Computed values

[r²SCAN] ordered Cs0.5Na0.5GeBr3 (space group Pm): heat of formation = -1.23 eV per atom
[SCAN] K2O6TaV (space group P4/mmm) (remark: doubtful: it includes the strain energy of another functional's geometry): heat of formation = -2.64 eV per atom
[MACE-MPA-0 (machine-learned potential)] CoNiPt2Si4 (space group Pm): heat of formation = -0.60 eV per atom
[PBE] B2CoFe (space group Pmc2_1): heat of formation = -0.36 eV per atom
[rev-vdW-DF2] BrNNa2 (space group P-6m2) (remark: doubtful: it includes the strain energy of another functional's geometry): heat of formation = -0.85 eV per atom
[optB88-vdW] PtSSe3Ti (space group P3m1) (remark: doubtful: it includes the strain energy of another functional's geometry): heat of formation = -0.84 eV per atom
[PBE] ordered Ge0.75Si0.25 (space group Cm) (remark: doubtful: it includes the strain energy of another functional's geometry): heat of formation = 0.03 eV per atom
[PBE] Hf2TiVO8 (space group P2/m): heat of formation = -3.06 eV per atom
[PBE+U] Cu3F12FeLi4 (space group P-1): heat of formation = -2.48 eV per atom
[PBE+D3] CaZn2 (space group Imma): heat of formation = -0.27 eV per atom [observed: formation enthalpy -22.5 kcal/mol (298 K)]
[BLYP] AuCaNiP2 (space group I-4m2): heat of formation = -0.47 eV per atom
[LDA] HfTi3N4 (space group Pm-3m): heat of formation = -2.38 eV per atom